DFT results

compound & space group & theory & highest polar LO phonon frequency [cm⁻¹] \\
\hline
CH3O3PSn & P21/c & r²SCAN and r²SCAN+rVV10 & 3118 \\
KCoP3O9 & P-6c2 & r²SCAN+U and HSE06 & 1343 \\
orthorhombic TcP$_{3}$ & Pnma & DFT (r2SCAN) & 511 \\
monoclinic Zn$_{2}$Mn$_{3}$O$_{8}$ & C2/m & r²SCAN+U and HSE06 & 749 \\
rhombohedral YSc(BO$_{3}$)$_{2}$ & R$\bar{3}$ & DFT (r2SCAN) & 1380 \\
monoclinic strontium aluminate & - & DFT (r2SCAN) & 938 \\
t-aluminium fluoride & - & DFT (r2SCAN) & 822 \\
cotunnite-type calcium hydride & - & DFT (r2SCAN) & 1204 \\